Formula	System	Functional	Remark	Initial mean ICOHP of intact W–W backbonds, surface W later bonded to 2 added F [eV]	Average back-bond ICOHP to W after surface modification (unbroken bonds, surface W with 2 added F) [eV]
initially bare W(110), after adsorbing 14.2 F per nm²	0.85 nm² cell	r2SCAN+rVV10	from a provisional projection	-2.60	-2.46